First-principles data

Sc₄TiIr₅ (P4/mmm) by MS-B86bl (remark: doubtful) → DOS near EF (about ±0.2 eV) 0.412 states/eV per atom
Sc₂Pd₄ZnIn (R3̄m) by DFT-PBEsol → DOS near EF (about ±0.2 eV) 0.537 states/eV per atom, isotropic shear modulus μ (Hill approximation) 35.02 GPa, Young's modulus (Voigt–Reuss–Hill average) 96.88 GPa, second-order elastic constant C11 209.4 GPa, second-order elastic constant C12 111.9 GPa, second-order elastic constant C13 93.85 GPa
YScPd₂(110) surface (P4/mmm), 9.5 Å slab by DFT-HSE06 (remark: doubtful) → DOS near EF (about ±0.2 eV) 0.452 states/eV per atom
WInO₄(010) surface (P2₁/c), 7.2 Å slab by DFT-r2SCAN → DOS near EF (about ±0.2 eV) 0.373 states/eV per atom
HfTaSi (I4/mmm) by r2SCAN+rVV10 → DOS near EF (about ±0.2 eV) 0.390 states/eV per atom
Pd₅Zn₄Al(110) surface (P4/mmm), 8.6 Å slab by DFT-HSE06 (remark: doubtful) → DOS near EF (about ±0.2 eV) 0.251 states/eV per atom
La₂WMoC₃ (Cm) by DFT-HSE06 → DOS near EF (about ±0.2 eV) 0.262 states/eV per atom
Sc₃Pt₂Ga₃, (101̄0) thin film, slab thickness of about 12 Å, surface indexed in the ordered cell by DFT-PBEsol → DOS near EF (about ±0.2 eV) 0.552 states/eV per atom
AuCuSi(110) surface (F4̄3m), 4.0 Å slab by vdW-DF3-opt1 (remark: doubtful) → DOS near EF (about ±0.2 eV) 0.420 states/eV per atom
CaZn₂Al₂, (100) thin film, thickness ≈ 8 Å by DFT-PBEsol (remark: doubtful) → DOS near EF (about ±0.2 eV) 0.455 states/eV per atom
LaCoNiP2 (I-4m2), (100) surface, 5.7 Å film by DFT-r2SCAN → DOS near EF (about ±0.2 eV) 0.425 states/eV per atom, near-EF spin polarization -9.01 %
Ag₄Cu₃Al(112̄0) surface (R3m), 4.2 Å slab by DFT-HSE06 → DOS near EF (about ±0.2 eV) 0.357 states/eV per atom
Heusler ZrNi₂Ga(110) surface (Fm3̄m), 6.4 Å slab by DFT-PBEsol (remark: doubtful) → DOS near EF (about ±0.2 eV) 0.547 states/eV per atom
BaCuZn₂ (R3̄m) by DFT-r2SCAN → DOS near EF (about ±0.2 eV) 0.599 states/eV per atom, Fermi velocity averaged over the Fermi surface 5.371 10⁵ m/s
Ti3Sb (Pm-3m) by rMS-RPBEl → DOS near EF (about ±0.2 eV) 1.376 states/eV per atom, Fermi velocity averaged over the Fermi surface 2.355 10⁵ m/s
RuNi₂Cu₂ (R3̄m) by TM → DOS near EF (about ±0.2 eV) 0.853 states/eV per atom
PdNi₂Zn₃, (110) thin film, about 8 Å thick, with copper in place of the outermost nickel by DFT-HSE06 (remark: doubtful) → DOS near EF (about ±0.2 eV) 0.283 states/eV per atom
V₉Mo₂(110) surface (C2/m), 4.0 Å slab by HISS → DOS near EF (about ±0.2 eV) 0.624 states/eV per atom
Mn₂AuN (R3̄m) by PBEsol+SOC → DOS near EF (about ±0.2 eV) 0.539 states/eV per atom, largest single-site spin moment (m_max) 2.240 μB, largest single-atom μ_orb (magnitude) 0.040 μB
2H-NbTe2 (P63/mmc), sheet, 2 layers by rev-vdW-DF2 → DOS near EF (about ±0.2 eV) 1.017 states/eV per atom
YPdGa(001) surface (Pnma), 15.0 Å slab by DFT-r2SCAN → DOS near EF (about ±0.2 eV) 0.556 states/eV per atom
Pd₈SbSe₂(100) surface (C2/m), 7.0 Å slab by DFT-r2SCAN → DOS near EF (about ±0.2 eV) 0.374 states/eV per atom
Zr₂TaSiC₄ (P3m1) by DFT-PBEsol → DOS near EF (about ±0.2 eV) 0.385 states/eV per atom, isotropic shear modulus μ (Hill approximation) 50.62 GPa, Young's modulus (Voigt–Reuss–Hill average) 138.2 GPa, second-order elastic constant C11 258.2 GPa, second-order elastic constant C12 115.5 GPa, second-order elastic constant C13 122.0 GPa
BaAu₂InSn(100) surface (I4̄m2), 9.3 Å slab by DFT-PBEsol (remark: doubtful) → DOS near EF (about ±0.2 eV) 0.484 states/eV per atom
Nb₄W₅(100) surface (I4/mmm), 14.4 Å slab by HISS → DOS near EF (about ±0.2 eV) 0.575 states/eV per atom
NbCoAs(010) surface (Pnma), 3.7 Å slab by DFT-PBEsol → DOS near EF (about ±0.2 eV) 0.664 states/eV per atom
Zn₇Al(100) surface (I4/mmm), 7.7 Å slab by r2SCAN+D3(BJ) → DOS near EF (about ±0.2 eV) 0.359 states/eV per atom
Hf2PdCu (P4/mmm), (110) surface, 6.9 Å film by HISS → DOS near EF (about ±0.2 eV) 0.773 states/eV per atom
Ta₂Mo₅(0001) surface (R3̄m), 19.3 Å slab by DFT-PBEsol → DOS near EF (about ±0.2 eV) 0.623 states/eV per atom
YbFe₂Ge₂ (I4/mmm) by DFT-r2SCAN (remark: 4f moments left out) → DOS near EF (about ±0.2 eV) 0.475 states/eV per atom, near-EF spin polarization 23.58 %, largest single-site spin moment (m_max) 2.203 μB
Ti₃TaIn₂(110) surface (P4/mmm), 4.6 Å slab by DFT-HSE06 → DOS near EF (about ±0.2 eV) 0.895 states/eV per atom
ordered PdIn₀.₅Al₀.₅(110) surface (P4/mmm), 17.3 Å slab by DFT (LDA) → DOS near EF (about ±0.2 eV) 0.346 states/eV per atom